IrPt4 [#87] by PET-OMat-S (machine-learned potential) → lowest optical phonon at the zone centre (negative if imaginary) 92.31 cm⁻¹
BaAuMg2Si [I4mm] by PBEsol → lowest optical phonon at the zone centre (negative if imaginary) 83.46 cm⁻¹, resistivity from phonons at 300 K (in the basal plane) 19.98 μΩ cm, resistivity from phonons at 300 K (along c) 12.58 μΩ cm, electron-phonon coupling constant λ 0.255, electrons' mean free path at 300 K 11.20 nm
RbScHgBr6 [#149] by PBEsol → lowest optical phonon at the zone centre (negative if imaginary) 23.25 cm⁻¹, mean electronic relative permittivity 3.682, long-wavelength refractive index (mean over directions) 1.919, birefringence (extraordinary less ordinary index) -0.280
InAl4SbAs4 [#160], +0.5% biaxial strain in the (11-20) plane by HSE06 → lowest optical phonon at the zone centre (negative if imaginary) 40.53 cm⁻¹
3R-WS2, +3.6% shear strain between [11-20] and [1-100] by LDA → lowest optical phonon at the zone centre (negative if imaginary) 297.3 cm⁻¹
Pb2SeTe [P4/nmm], +2.4% biaxial strain in the (001) plane by r2SCAN → lowest optical phonon at the zone centre (negative if imaginary) -62.85 cm⁻¹
Y2CrN [#166] by HSE12s → lowest optical phonon at the zone centre (negative if imaginary) 66.47 cm⁻¹
Sr2TeI2 [#164], -1% biaxial strain in the (0001) plane by r2SCAN+D3(BJ) → lowest optical phonon at the zone centre (negative if imaginary) 45.21 cm⁻¹
TiWSe2Te2 [#187], on the lattice of NbWSe2Te2 by rVV10 → lowest optical phonon at the zone centre (negative if imaginary) 18.15 cm⁻¹
TiMo2Si2C5 [#160], -1% biaxial strain in the (0001) plane by PET-OMAD-S (machine-learned potential) → lowest optical phonon at the zone centre (negative if imaginary) -35.84 cm⁻¹
InGa3Sb3As [#25], +1.5% uniaxial strain along [100] by r2SCAN → lowest optical phonon at the zone centre (negative if imaginary) 44.35 cm⁻¹
SnGeSeTe [Pm] by PBEsol → lowest optical phonon at the zone centre (negative if imaginary) 32.81 cm⁻¹
InAlPAs [#25], on the lattice of InGaPAs by PET-OMAD-S (machine-learned potential) → lowest optical phonon at the zone centre (negative if imaginary) 45.24 cm⁻¹
InGaAsP [P-4m2], -1.5% uniaxial strain along [001] by PBEsol → lowest optical phonon at the zone centre (negative if imaginary) 47.90 cm⁻¹
Na2CaSnSTe3 [Cm], +3% biaxial strain in the (100) plane by r2SCAN → lowest optical phonon at the zone centre (negative if imaginary) 33.26 cm⁻¹, mean electronic relative permittivity 4.473, long-wavelength refractive index (mean over directions) 2.115
Ca3CuSn2 [#123] by PBEsol → lowest optical phonon at the zone centre (negative if imaginary) 58.10 cm⁻¹